{"compound": "BaSrSb2O4Cl2", "space_group": "#38", "method": "HISS+SOC", "computed direct band gap [eV]": 4.555}